First-principles data

At the HSE06 ΔSCF on r2SCAN+rVV10 geometries level, a surface Al atom (bonded to 3 N and 2 F; 1.7 Å below the surface's top heavy atom; one of 3 alike) of AlN(0001) with 0.75 F per top-layer Al atom (remark: its lab check passed, but had no case like this; the slab has an unscreened polarization field; its calibration, in a metal, may not carry over) shows a core-level Al 2p3/2 binding energy (from the vacuum level, calibrated to one measured line) of 81.39 eV.